First-principles data

LuYCl6 (space group R3) | r²SCAN+rVV10 | mass density: 3.41 g/cc | ΔE vs. competing phases: 10 meV/atom | cohesive energy (E_coh): 4.75 eV per atom
tetragonal Mn4FeCoAl2 (space group P-4m2, No. 115) | r²SCAN+rVV10 | net spin moment: 0.2 Bohr magnetons per atom
trigonal SrLuInBr6 (space group P312, No. 149) | PBE | mass density: 3.99 g/cc | ΔE vs. competing phases: 3 meV/atom | cohesive energy (E_coh): 3.51 eV per atom
cubic RbCdBr3 (space group Pm-3m, No. 221) | HSE06 | computed minimum direct energy gap: 2.56 eV
monoclinic HfV2N3 (space group P2/c, No. 13) | r2SCAN | mass density: 8.84 g/cc | ΔE vs. competing phases: 80 meV/atom | cohesive energy (E_coh): 6.47 eV per atom
La(CN2)Cl (space group P21/m) | r2SCAN | computed minimum direct energy gap: 3.93 eV
orthorhombic Na2PdO2 (space group Immm, No. 71) | PBE | computed electronic band gap: 1.2 eV
tetragonal RbYbBr3 (space group P4/mbm, No. 127) | r²SCAN+rVV10 | V/N: 34 Å³/atom